α-Al2O3 (R-3c), F on O's site next to Zn on Al's site, charge +1, spin 1/2, about C1 symmetry, nucleus: Al with 6 O at 1.83 to 1.99 Å, 1.91 Å from the atom with the most spin
functional: DD-PBE0 on HSE06 geometries
remark: the isotropic part lacks core polarization
a_iso(²⁷Al): -22.1 MHz
²⁷Al dipolar hyperfine coupling b (A∥ = a_iso + 2b): 1.02 MHz

wurtzite aluminium nitride (#186), Zn(Al)-Hᵢ associate, charge -1, spin 1/2, about Cs symmetry, nucleus: Al with 4 N at 1.87 to 1.90 Å, 4.0 Å from the atom with the most spin
functional: r2SCAN on HSE06 geometries
remark: this charge is never the stable one; the isotropic part lacks core polarization
a_iso(²⁷Al): 29.8 MHz
²⁷Al dipolar hyperfine coupling b (A∥ = a_iso + 2b): 2.47 MHz